Computed values

ordered Si0.5Ge0.375Sn0.125 [No. 25], ε_biax = +4.5% in the (010) plane by SevenNet-l3i5 (machine-learned potential) (remark: without LO-TO splitting) => highest phonon wavenumber at q = 0 (without LO–TO splitting) 329 cm-1
Sr4Se3 [No. 166] by rev-vdW-DF2 (remark: without LO-TO splitting) => highest phonon wavenumber at q = 0 (without LO–TO splitting) 183 cm-1